DFT results

Formula, Space group, System, Theory, Remark, "Binding energy to the dislocation (positive if they attract, charge -1) [eV]"
SiC (silicon carbide), No. 186, "Si-site Al at the C core of the vacancy-type Frank partial dislocation, 4H polytype, b = 1/4[0001], u = ⟨11-20⟩, stacking-fault plane (0001), lowest-energy core model found, linear defect density 1 per 12.3 Å", r2SCAN, this method missed its lab check in Si, 0.81